Cu3PS4 (space group I-42m); r2SCAN+rVV10; shear modulus μ: 37 GPa; modulus of elasticity in tension: 99 GPa
Al9Ca3Te20Zn3 (space group R3); r²SCAN; atomic volume: 32.4 Å³/atom